DFT results

* GaZr₂(100) slab in I4/mcm, 13.2 Å thick: r²SCAN work function 3.07 eV